LDA predicts that rhombohedral LaGaO3 (R-3c) (remark: doubtful) has a hole mass (harmonic mean over directions) of 1.289 m_e. LDA predicts that cubic barium titanate (Pm3̄m, no. 221) (-1.6% isotropic strain within the (001) plane) (remark: doubtful) has a hole mass (harmonic mean over directions) of 1.124 m_e. LDA predicts that SbPbF₇ (P1̄, no. 2) (remark: doubtful) has a hole mass (harmonic mean over directions) of 2.939 m_e. PBEsol+U gives GeMg₃O₄ (R3̄m, no. 166) (remark: doubtful) a hole mass (harmonic mean over directions) of 3.574 m_e. PBEsol predicts that hexagonal diamond Si (P63/mmc) has a hole mass (harmonic mean over directions) of 0.262 m_e. In experiments on Si (diamond, Fd-3m), the hole mass is 0.52 m_e (300 K). BLYP predicts that Mg4Zn3O7 (R3m) has a hole mass (harmonic mean over directions) of 1.290 m_e and an energy relative to the R-3m order with 14% unlike pairs of -2.593 meV/atom. PBEsol gives the rubidium thallium zinc antimonide RbTlZn₂Sb₂ (P3̄m1, no. 164) (remark: doubtful: the gap is so narrow that the bands may be inverted) a hole mass (harmonic mean over directions) of 0.288 m_e. rVV10 predicts that GeH3Cl (Cmc21) (remark: doubtful) has a hole mass (harmonic mean over directions) of 1.227 m_e. optB86b-vdW predicts that carbon tetrafluoride phase II (pressure: 0.5 GPa) (remark: doubtful) has a hole mass (harmonic mean over directions) of 8.357 m_e. rVV10 predicts that C₄H₄I₂ZnN₂ (C2/c, no. 15) has a hole mass (harmonic mean over directions) of 0.641 m_e, a shear modulus (Hill average) of 7.73 GPa, a Young's modulus (Hill average) of 20.34 GPa and a Poisson's ratio (Hill average) of 0.315. r²SCAN+rVV10 predicts that Ba2TiSnO6 (Fm-3m) (remark: doubtful) has a hole mass (harmonic mean over directions) of 1.135 m_e. r²SCAN+rVV10 gives Si2H7NS (Cc) (-0.75% biaxial strain in the (001) plane) (remark: doubtful: the cells may differ in a second way, such as a distortion that only some of them made, so their differences needn't come from the stated change) a hole mass (harmonic mean over directions) of 1.469 m_e, an energy relative to the unstrained cell of 0.773 meV/atom and a mean in-plane stress, positive in tension of -0.353 GPa. PBEsol gives Ca₂Cs₄Cl₄IBr₃ (Amm2, no. 38) (+0.5% uniaxial strain parallel to [010]) (remark: doubtful) a hole mass (harmonic mean over directions) of 1.571 m_e. r²SCAN predicts that m-lanthanum niobate (+1.5% [100]/[010] shear strain) (remark: doubtful) has a hole mass (harmonic mean over directions) of 1.853 m_e. vdW-DF-cx predicts that the cadmium lead selenide Cd₃Pb₂Se₅ (Imm2, no. 44) (remark: doubtful: it relaxed to a cell whose proportions differ from the given one's by over 8%) has a hole mass (harmonic mean over directions) of 0.982 m_e. r²SCAN predicts that the strontium platinum hydride Sr₂PtH₄ (I4/mmm, no. 139) has a hole mass (harmonic mean over directions) of 0.524 m_e.